RPBE gives KBaB5O9 [P21/c] a formation enthalpy of -2.43 eV atom⁻¹.